| Crystal | Space group | Case | Theory | Result |
|---|---|---|---|---|
| Zr2NiS4 | Cm | - | BEEF-vdW | V/N 19.7 Å³ per atom |
| C10H10O2S2 | C2/c | - | DD-r2SCANH | computed band-gap energy 6.35 eV |
| Ca3Zn3Cd | Imm2 | - | hybrid DFT (HSE06) | ΔH_f -0.22 eV atom⁻¹ |
| K3NaNb4O12 | Im-3m | -3.6% (111) biaxial strain | PET-OMat-S (machine-learned potential) | V/N 12.7 Å³ per atom |
| Pd3Sn | Fm-3m | - | DFT (PBEsol) | mean density of states in a window of roughly ±0.2 eV centred on E_F 0.422 states/eV per atom; average electron speed at the Fermi level 8.282 10⁵ m/s |
| W3S2Se4 | P3m1 | +1.5% uniaxial strain along [11-20], other dimensions held | r2SCAN+D3(BJ) | electron band mass 0.40 m_0 |
| Al3S4 | C2/m | - | DFT (LDA) | ΔH_f -1.07 eV atom⁻¹ |
| PTlF6 | R-3 | - | ωB97X | computed band-gap energy 11.78 eV |
| CaEuMg4Cu4 | P-1 | - | DFT (PBEsol) | mean density of states in a window of roughly ±0.2 eV centred on E_F 0.764 states/eV per atom; spin polarization near the Fermi level 37.31 %; maximum atom-resolved spin moment 6.764 μ_B |
| W5Se8 | C2/m | fixed W5Te8 cell | DFT (r2SCAN) | mean distance to the closest neighbouring atom 2.535 Å; average first-shell bond length around the Se site 2.720 Å |
| CaNiGa6 | P4/mmm | - | DFT (r2SCAN) | mean density of states in a window of roughly ±0.2 eV centred on E_F 0.252 states/eV per atom; arithmetic mean of the Voigt and Reuss shear moduli 36.26 GPa; VRH Young's modulus 94.41 GPa; C11 137.4 GPa; C12 30.37 GPa; C13 62.12 GPa |
| RbAg2TlSe2 | P-3m1 | - | DFT (LDA) | V/N 25.3 Å³ per atom |